DFT results

Fe on Ga's site near the interface of amorphous SiO2 on amorphous InGaZnO4, 2.6 Å into the amorphous InGaZnO4 from interface 1; DFT-r2SCAN (remark: one site in one model; the glass itself may hold the carrier); +1/0 trap level above the valence band edge of amorphous InGaZnO4 0.46 eV
defect complex of N_O and H near the interface of amorphous Al2O3 on amorphous InGaZnO4, 2.7 Å into the amorphous Al2O3 from interface 1; DFT-HSE06 (remark: one site in one model; the passivant doesn't stay bonded at the defect; includes a wider rearrangement of the stack; an unsure charge correction; its depth differs with its charge; this method missed its lab check); +6/+5 trap level above the valence band edge of amorphous InGaZnO4 1.11 eV; +5/0 trap level above the valence band edge of amorphous InGaZnO4 1.88 eV
Si on Hf's site near the interface of amorphous HfO2 on amorphous InGaZnO4, 2.6 Å into the amorphous HfO2 from interface 1; DFT-r2SCAN (remark: one site in one model; a metastable level in HSE06; includes a wider rearrangement of the stack; involves a charge at which the stack's own anions bond to each other; the same calculation in HSE06 missed its lab check); +2/+1 trap level above the valence band edge of amorphous InGaZnO4 1.24 eV